Simulation summary

r2SCAN run on SrHf(BO₃)₂ in R3̄, No. 148 finished: hole polaron mass = 9.5 m_e